Computed values

At the r²SCAN+rVV10 level, the 8-formula-unit anatase TiO$_2$ supercell with 6 Hf substituted for Ti (one quasirandom arrangement, vanishing stress tensor, sp. gr. C2/m) (remark: not checked against measurements) shows a mean bond distance around Ti of 1.973 Å, an ECN of Ti of 5.9, a mean bond distance around Hf of 2.067 Å and an ECN of Hf of 5.9.
According to r²SCAN+rVV10, the 16-formula-unit anatase TiO$_2$ supercell with 1 Si substituted for Ti (SG P-4m2, σ$_{ij}$ = 0) (remark: not checked against measurements) has a mean bond distance around Ti of 1.942 Å, an ECN of Ti of 5.9, a mean bond distance around Si of 1.807 Å and an ECN of Si of 6.
According to r²SCAN+rVV10, In-doped anatase TiO$_2$ with 1 In on the Ti sublattice and 1 Li at interstitial sites per 8 f.u. (most stable configuration found, cell and ions fully relaxed, Cm symmetry) (remark: not checked against measurements) has a mean bond distance around Ti of 1.948 Å, a smallest nearest-neighbor distance around Ti of 1.841 Å, an ECN of Ti of 5.8, a maximum displacement d$_{max}$ of Ti from its ideal site of 0.13 Å, a mean bond distance around In of 2.119 Å and a smallest nearest-neighbor distance around In of 2.067 Å.
According to r²SCAN+rVV10, rutile-type TiO$_2$ ((110) film strained 25% of the way to the lattice of RuO2, space group Cmmm) (remark: not checked against measurements; its symmetry isn't settled) has a mean bond distance around Ti of 1.958 Å, a smallest nearest-neighbor distance around Ti of 1.954 Å, an ECN of Ti of 6, a maximum displacement d$_{max}$ of Ti from its ideal site of 0.00 Å and a maximum displacement d$_{max}$ of O from its ideal site of 0.00 Å.
According to r²SCAN+rVV10, Al/F co-substituted anatase TiO$_2$ with 1 Al on the Ti sublattice and 1 F on the O sublattice per 16 f.u. (lowest in energy of the configurations tested, no applied stress, space group Pm) (remark: not checked against measurements) has a mean bond distance around Ti of 1.941 Å, a smallest nearest-neighbor distance around Ti of 1.798 Å, an ECN of Ti of 5.9, a maximum displacement d$_{max}$ of Ti from its ideal site of 0.17 Å, a mean bond distance around Al of 1.887 Å and a smallest nearest-neighbor distance around Al of 1.854 Å.
According to r²SCAN+rVV10, Sc/Cl co-substituted anatase TiO$_2$ with 1 Sc on the Ti sublattice and 1 Cl on the O sublattice per 8 f.u. (lowest-energy configuration found, zero stress, space group P1) (remark: not checked against measurements) has a mean bond distance around Ti of 1.942 Å, an ECN of Ti of 5.5, a mean bond distance around Sc of 2.089 Å and an ECN of Sc of 5.8.
At the r²SCAN+rVV10 level, rutile TiO$_2$ with 2 Ti replaced by Sc and 1 oxygen vacancy in a supercell of 16 formula units (lowest-energy configuration found, zero stress, space group P1) (remark: not checked against measurements; the rutile cell can't hold a distortion that may lower it) shows a mean bond distance around Ti of 1.936 Å, a smallest nearest-neighbor distance around Ti of 1.761 Å, an ECN of Ti of 5.5, a maximum displacement d$_{max}$ of Ti from its ideal site of 0.41 Å, a mean bond distance around Sc of 2.089 Å and a smallest nearest-neighbor distance around Sc of 2.055 Å.
At the r²SCAN+rVV10 level, perovskite SrTiO3 with 1 La for Sr and 1 Na for Sr in 4 formula units (lowest arrangement found, stress-free, space group P1) (remark: not checked against measurements; its symmetry isn't settled) shows a mean bond distance around Ti of 1.949 Å, a smallest nearest-neighbor distance around Ti of 1.904 Å, an ECN of Ti of 5.9, a maximum displacement d$_{max}$ of Ti from its ideal site of 0.07 Å and a maximum displacement d$_{max}$ of O from its ideal site of 0.30 Å.